compound; space group; method; volume [Å³/atom]
trigonal Ca3Sb2; P-3m1; DFT-HSE06; 34